Relaxed structures from a DFT study of the gas-phase ligand exchange Ta(N(CH3)2)5 + Al(CH3)3 → Ta(N(CH3)2)4(CH3) + Al(N(CH3)2)(CH3)2

They can include metastable forms and fragments. Learned potentials proposed many of the starting structures.

A free molecule (9 C, 27 H, 4 N and 1 Ta atoms, singlet), relaxed in ωB97X-D3(BJ):
41
pbc="F F F"
Ta -0.097 0.155 0.128
C -0.911 1.777 1.38
H -0.113 2.234 1.991
H -1.336 2.583 0.758
H -1.701 1.435 2.068
C 1.911 1.191 -1.692
H 2.976 1.346 -1.432
H 1.72 1.711 -2.651
H 1.77 0.113 -1.87
N 1.027 1.676 -0.639
C 1.234 3.09 -0.438
H 1.036 3.665 -1.365
H 2.283 3.308 -0.147
H 0.58 3.483 0.348
C 1.577 -2.333 0.669
H 2.392 -2.654 -0.008
H 0.633 -2.762 0.304
H 1.78 -2.775 1.664
N 1.488 -0.887 0.739
C 2.698 -0.288 1.272
H 2.89 -0.628 2.308
H 2.612 0.808 1.282
H 3.583 -0.559 0.665
C -1.348 0.712 -2.597
H -0.834 0.526 -3.56
H -1.076 1.719 -2.251
H -2.438 0.696 -2.793
N -0.981 -0.282 -1.603
C -1.292 -1.631 -2.035
H -2.371 -1.746 -2.257
H -1.037 -2.357 -1.25
H -0.734 -1.899 -2.953
C -2.797 -1.042 0.931
H -3.313 -0.332 1.61
H -3.24 -2.041 1.109
H -3.023 -0.741 -0.101
N -1.364 -1.055 1.166
C -1.096 -1.47 2.531
H -1.514 -2.475 2.733
H -1.555 -0.773 3.263
H -0.016 -1.497 2.727

The products' complex (1 Al, 13 C, 39 H, 5 N and 1 Ta atoms, singlet), relaxed in ωB97X-D3(BJ):
59
pbc="F F F"
Ta 0.616 0.131 -0.19
C 0.726 2.876 1.08
H 0.001 3.379 1.75
H 1.71 3.366 1.227
H 0.412 3.077 0.049
N 0.803 1.451 1.352
C 1.258 1.235 2.71
H 0.511 1.553 3.46
H 2.18 1.816 2.905
H 1.491 0.175 2.875
C -2.017 0.562 -2.221
H -3.104 0.365 -2.265
H -1.845 1.531 -2.714
H -1.51 -0.214 -2.802
N -1.547 0.57 -0.825
C -2.148 1.745 -0.16
H -1.79 2.688 -0.608
H -3.246 1.733 -0.253
H -1.898 1.762 0.906
C 3.481 0.194 0.801
H 4.347 0.096 0.119
H 3.83 -0.085 1.812
H 3.183 1.249 0.808
N 2.388 -0.663 0.352
C 2.889 -2.021 0.227
H 2.086 -2.734 0.026
H 3.632 -2.104 -0.592
H 3.398 -2.33 1.159
C -1.172 -0.587 2.529
H -2.057 -1.119 2.919
H -0.375 -0.686 3.28
H -1.426 0.474 2.437
N -0.75 -1.153 1.233
C -0.303 -2.524 1.516
H -0.093 -3.072 0.594
H 0.61 -2.52 2.136
H -1.081 -3.083 2.069
C 0.659 2.362 -2.39
H 0.423 2.12 -3.444
H -0.271 2.666 -1.899
H 1.336 3.238 -2.396
N 1.284 1.244 -1.713
C 2.537 0.915 -2.385
H 3.222 1.784 -2.39
H 3.041 0.076 -1.893
H 2.349 0.629 -3.437
Al -2.269 -1.044 0.039
C -2.596 -2.593 -1.136
H -2.342 -3.535 -0.618
H -2.071 -2.614 -2.101
H -3.679 -2.643 -1.348
C -3.943 -0.591 0.994
H -4.305 -1.488 1.53
H -3.913 0.231 1.727
H -4.733 -0.345 0.261
C 0.51 -1.678 -1.534
H 1.501 -1.735 -2.016
H 0.256 -2.693 -1.205
H -0.191 -1.442 -2.349

An intermediate (1 Al, 13 C, 39 H, 5 N and 1 Ta atoms, singlet), relaxed in ωB97X-D3(BJ):
59
pbc="F F F"
Ta 0.183 0.45 -0.254
C -1.142 2.758 1.263
H -0.72 3.78 1.28
H -0.686 2.198 2.086
H -2.228 2.845 1.456
N -0.873 2.117 -0.01
C -1.257 2.973 -1.117
H -0.637 3.89 -1.146
H -2.315 3.285 -1.029
H -1.139 2.458 -2.077
C -0.626 -1.306 -2.69
H -0.961 -0.965 -3.688
H -1.061 -2.306 -2.518
H 0.465 -1.409 -2.725
N -1.037 -0.358 -1.665
C -2.441 -0.025 -1.858
H -2.782 0.71 -1.12
H -2.594 0.403 -2.868
H -3.091 -0.918 -1.786
C 1.022 1.313 -3.135
H 1.517 0.643 -3.864
H -0.061 1.213 -3.267
H 1.308 2.349 -3.401
N 1.422 1.004 -1.771
C 2.873 1.077 -1.692
H 3.233 0.764 -0.707
H 3.336 0.411 -2.447
H 3.243 2.1 -1.894
C 2.092 2.262 1.129
H 1.931 2.7 2.132
H 1.547 2.87 0.395
H 3.17 2.354 0.9
N 1.657 0.866 1.095
C 2.529 0.08 1.943
H 2.614 0.532 2.95
H 2.161 -0.944 2.067
H 3.557 0.022 1.529
C -2.48 -0.525 1.334
H -2.817 -0.914 0.372
H -2.946 -1.146 2.121
H -2.855 0.506 1.451
N -1.015 -0.574 1.439
C -0.673 -0.312 2.847
H 0.407 -0.304 3.001
H -1.076 0.657 3.184
H -1.104 -1.089 3.503
Al -0.343 -2.312 0.906
C 1.299 -1.873 -0.264
H 1.09 -2.768 -0.878
H 2.119 -2.137 0.417
H 1.744 -1.184 -0.996
C 0.425 -3.301 2.437
H 1.207 -2.777 3.012
H -0.356 -3.601 3.158
H 0.879 -4.24 2.068
C -1.716 -3.384 -0.023
H -2.304 -2.869 -0.799
H -2.437 -3.779 0.716
H -1.256 -4.268 -0.501
